1. triclinic Cr4O7 in P-1: r2SCAN+U ρ_calc 4.96 g/cc, energy relative to the most stable decomposition products 15 meV atom⁻¹, density of states at the Fermi energy 0.25 per eV per atom
2. hexagonal Hg2La in P6_3/mmc: DFT-r2SCAN ρ_calc 11.53 g/cc, energy relative to the most stable decomposition products 146 meV atom⁻¹, E_coh 2.06 eV per atom, density of states at the Fermi energy 0.47 per eV per atom
3. tetragonal IrLaSi in P4/nmm: r2SCAN+rVV10 ρ_calc 9.23 g/cc, E_coh 6.55 eV per atom, density of states at the Fermi energy 0.151 per eV per atom
4. orthorhombic TiPb2O3 in Cmcm: r2SCAN+U+rVV10 ρ_calc 8.62 g/cc, energy relative to the most stable decomposition products 282 meV atom⁻¹, density of states at the Fermi energy 0.19 per eV per atom